Simulation summary

polar orthorhombic HfO2 [Pca2_1, No. 29], fluorine–nitrogen complex (F_{O}–N_{O}), charge -1, spin 1/2, on the O site with 3 Hf at a mean 2.10 Å and the O site with 4 Hf at a mean 2.18 Å, about C1 symmetry, nucleus: Hf with 7 O at 2.06 to 2.20 Å, 3.3 Å from the atom with the most spin
functional: HSE06
remark: this charge is never the stable one; the electron may be partly the host's own
net spin on the atom (in its Voronoi cell): 0.071 electrons
net p spin on the atom (in its PAW sphere): 0.001 electrons
net d spin on the atom (in its PAW sphere): 0.059 electrons

4H-SiC [P63mc], P on Si's site next to vanadium (V, which isn't a vacancy) on Si's site, 4H polytype, charge 0, spin 1, on the quasi-cubic site of Si and the quasi-cubic site of Si, about C1 symmetry, nucleus: V with 4 C at 2.01 to 2.06 Å, part of the defect and with the most spin
functional: HSE06
net spin on the atom (in its Voronoi cell): 1.874 electrons
net s spin on the atom (in its PAW sphere): 0.016 electrons
net p spin on the atom (in its PAW sphere): 0.007 electrons
net d spin on the atom (in its PAW sphere): 1.807 electrons